DFT results

Compound; Symmetry; System; Theory; Remark; Result; observed
trigonal Al4 Ga1 In1 N6; P3m1, #156; aluminum-site magnesium (Mg_Al) (site 3 of 4), 1 in 16; DFT-PBE; -; "lattice constant a 3.217 Å; lattice constant c 15.75 Å; mean distance from the doped site to its 4 nearest neighbours 2.062 Å; change in volume per atom 0.761 %"; -
spinel CdAl2O4; -; -; DFT-PBE; -; lattice constant a 8.475 Å; -
orthorhombic Al2 O3; Pnnm, #58; (010) surface, 14.6 Å film; DFT-r2SCAN; doubtful: it includes the strain energy of another functional's geometry; surface energy 1.83 J/m²; Al2 O3 (phase not stated): mean surface energy = 0.905 J/m² (face)
CdCl2; R-3m; sheet, 3 layers; DFT (LDA); -; ionization potential 8.10 eV; -